Computed values

- NbIrZn2 (F-43m): DFT (r2SCAN) volumetric mass density 11.65 g cm⁻³, atomization energy per atom 4.49 eV atom⁻¹
- maleevite (B2BaO8Si2): DFT (r2SCAN) volumetric mass density 3.75 g cm⁻³, E_hull (compound itself excluded from the hull) -14 meV atom⁻¹, atomization energy per atom 6.57 eV atom⁻¹
- ZrTaGa4 (Pmmm): DFT (r2SCAN) volumetric mass density 9.10 g cm⁻³, atomization energy per atom 4.56 eV atom⁻¹, total DOS at the Fermi energy 0.313 per eV per atom
- orthorhombic InLiMg4O6 (Cmmm): r2SCAN+rVV10 volumetric mass density 4.51 g cm⁻³, E_hull (compound itself excluded from the hull) 33 meV atom⁻¹, atomization energy per atom 5.04 eV atom⁻¹
- tetragonal K2Na (P4_2/mnm): DFT (r2SCAN) volumetric mass density 0.91 g cm⁻³, E_hull (compound itself excluded from the hull) 21 meV atom⁻¹, atomization energy per atom 0.91 eV atom⁻¹, total DOS at the Fermi energy 0.71 per eV per atom
- orthorhombic CdClCuS (Pmmn): r2SCAN+rVV10 volumetric mass density 4.67 g cm⁻³, E_hull (compound itself excluded from the hull) 106 meV atom⁻¹, atomization energy per atom 3.16 eV atom⁻¹
- tetragonal GeSc2Se (P4/nmm): DFT (r2SCAN) volumetric mass density 4.80 g cm⁻³, E_hull (compound itself excluded from the hull) 62 meV atom⁻¹, atomization energy per atom 4.98 eV atom⁻¹, total DOS at the Fermi energy 0.26 per eV per atom
- triclinic F27Nb4Sc4 (P-1): DFT (r2SCAN) volumetric mass density 3.55 g cm⁻³, atomization energy per atom 5.54 eV atom⁻¹
- cubic Ba2H6Ru (Fm-3m): r2SCAN+rVV10 volumetric mass density 4.98 g cm⁻³, E_hull (compound itself excluded from the hull) -185 meV atom⁻¹, atomization energy per atom 3.47 eV atom⁻¹
- Cu3Sb (P-3): DFT (r2SCAN) volumetric mass density 7.88 g cm⁻³, E_hull (compound itself excluded from the hull) 106 meV atom⁻¹, atomization energy per atom 3.45 eV atom⁻¹, total DOS at the Fermi energy 0.36 per eV per atom
- monoclinic O3TiTl2 (P2_1): DFT (r2SCAN) volumetric mass density 7.44 g cm⁻³, atomization energy per atom 4.92 eV atom⁻¹
- tetragonal BiBrCdO2 (P4mm): r2SCAN+rVV10 volumetric mass density 6.82 g cm⁻³, E_hull (compound itself excluded from the hull) 29 meV atom⁻¹, atomization energy per atom 3.49 eV atom⁻¹
- gamma-Ca2O4Si (Pnma): DFT (r2SCAN) volumetric mass density 2.98 g cm⁻³, E_hull (compound itself excluded from the hull) -24 meV atom⁻¹, atomization energy per atom 6.20 eV atom⁻¹ [measured: density 2.96 g/cm³ (γ, powder, X-ray diffraction)]
- cubic Al2Na3O12V3 (Ia-3d): r2SCAN+U volumetric mass density 3.51 g cm⁻³, E_hull (compound itself excluded from the hull) -16 meV atom⁻¹
- hexagonal B3C3Lu (P-62m): DFT (r2SCAN) volumetric mass density 5.29 g cm⁻³, atomization energy per atom 6.89 eV atom⁻¹
- orthorhombic SiTi2 (Fddd): DFT (r2SCAN) volumetric mass density 4.41 g cm⁻³, E_hull (compound itself excluded from the hull) 18 meV atom⁻¹, atomization energy per atom 5.38 eV atom⁻¹, total DOS at the Fermi energy 0.49 per eV per atom